{"compound": "NaLaZr2O6", "space_group": "R3", "system": "-0.75% [1-100] uniaxial strain", "method": "DFT (PBEsol)", "average electron effective mass [m_0]": 1.57}